First-principles data

| compound | space group | functional | remark | mixing enthalpy with respect to P-62m HfO and P-62m MnO [meV atom⁻¹] |
|---|---|---|---|---|
| HfMn5O6 | #174 | LDA | not the ground state; doubtful: it includes the strain energy of another functional's geometry | -154.2 |